First-principles data

Si-doped polar orthorhombic (Pca2_1) ZrO<sub>2</sub> with Si on 6.25% of the cation sites and uncompensated vacancies on 1.56% of the O sites, cell and ions relaxed to zero stress, single Zr<sub>30</sub>Si<sub>2</sub>O<sub>63</sub> SQS cell; DFT-LDA (remark: not checked against measurements); orientationally averaged static dielectric constant, clamped cell: 24.9; tr(ε<sub>∞</sub>)/3: 5.74; static relative permittivity ε<sub>r</sub> along the long axis a at constant strain: 20.0; κ along b (static, fixed strain): 26.8; clamped static relative permittivity along the polar axis c: 27.8
monoclinic P21/c HfO<sub>2</sub> with 6.25% cation-site Ni doping and 3.12% of O sites vacant for charge compensation, cell and ions relaxed to zero stress, single Hf<sub>30</sub>Ni<sub>2</sub>O<sub>62</sub> SQS cell; DFT-LDA (remark: the gap is narrow, which makes responses unsure); orientationally averaged static dielectric constant, clamped cell: 17.0; minimum principal value of the static relative permittivity tensor at fixed strain: 14.3; median principal value of the static relative permittivity tensor, constant strain: 17.6; largest principal static ε<sub>r</sub> at constant strain: 19.0